Simulation summary

crystal	space group	theory	remark	heat of formation [eV/atom]
Rh8Pt	I4/mmm	r2SCAN	-	-0.01
ScZr$_2$N$_3$	P$\bar{3}$m1, no. 164	r2SCAN	-	-2.05
trirutile NiTa$_2$O$_6$	-	HSE06	-	-2.65
La$_2$PdGe$_2$	C2/m, no. 12	rev-vdW-DF2	doubtful: it includes the strain energy of another functional's geometry	-0.88
Mn3Ir2Se8	C2/m	HSE06	not the ground state	-0.52
BaCa$_4$Te$_3$Se$_2$	Cm, no. 8	PET-OMAD-S (machine-learned potential)	-	-1.79
Zr$_3$ZnIn$_2$	P4/mmm, no. 123	r2SCAN	-	-0.39
Sc$_3$Ru$_2$Ga	P4/mmm, no. 123	PET-MAD-S 1.6 (machine-learned potential)	-	-0.70